solid Cr(C4H7)(C5H5)(CO)2 (C4H7 has SMILES C=C([CH2-])C) (molecular crystal in the P21/c structure, primitive cell of 4 formula units) was studied in r2SCAN+rVV10//rev-vdW-DF2 (remark: the same calculation in rev-vdW-DF2 missed its lab check on differences between like compounds; melting and decomposition are ignored), where its log₁₀(P_sat/Pa) at 25 °C equals -1.8, its log₁₀(P_sat/Pa) at 50 °C equals -0.4, its log₁₀(P_sat/Pa) at 100 °C equals 1.7, its log₁₀(P_sat/Pa) at 150 °C equals 3.4 and its sublimation temperature at 1 Torr vapor pressure equals 384 K.
Within r2SCAN+rVV10//rev-vdW-DF2, solid Fe(C7H6N)(C5H5) (C7H6N has SMILES N#CC[c-]1cccc1) (molecular crystal in the P21/c structure, primitive cell of 4 formula units) (remark: the same calculation in rev-vdW-DF2 missed its lab check on differences between like compounds; melting and decomposition are ignored) is found to have a log₁₀(P_sat/Pa) at 25 °C of -2.3, a log₁₀(P_sat/Pa) at 50 °C of -0.9, a log₁₀(P_sat/Pa) at 100 °C of 1.3, a log₁₀(P_sat/Pa) at 150 °C of 3.0 and a sublimation temperature at 1 Torr vapor pressure of 395 K.